Computed values

## bismuth sulphide, freestanding sheet, +3% uniaxial strain along a shortest lattice vector
DFT (LDA) results
VBM depth below vacuum: 6.4 eV